Simulation summary

F4MnSn [P-1]
functional: r2SCAN+U
net magnetization: 0.00 μ_B/atom

Sm4Cd3 [I4/mmm]
functional: r2SCAN meta-GGA
remark: 4f moments left out; the magnetic order is undecided
net magnetization: 0.00 μ_B/atom

B3Ni7 [P63mc]
functional: r2SCAN meta-GGA
net magnetization: 0.00 μ_B/atom

Ti5Te8 [C2/m]
functional: r2SCAN+rVV10
net magnetization: 0.00 μ_B/atom

B2OsTb [Pnma]
functional: r2SCAN meta-GGA
remark: 4f moments left out
net magnetization: 0.00 μ_B/atom

forsterite (Mg2SiO4) [Pnma]
functional: r2SCAN+rVV10
net magnetization: 0.00 μ_B/atom

MnPd3O8 [R-3m]
functional: r2SCAN meta-GGA
net magnetization: 0.00 μ_B/atom

inverse trirutile Cr2O6W
functional: HSE06 hybrid DFT
net magnetization: 0.00 μ_B/atom